Simulation summary

At the LDA level, a (100)-oriented surface of orthorhombic YBO2Se in Cmc21 (8.4-Å-thick slab) shows an ionization potential of 5.27 eV. According to r2SCAN+SOC, a (11-20)-oriented surface of rhombohedral KTlCl2 in R3m (4.3-Å-thick slab) has an ionization potential of 5.87 eV.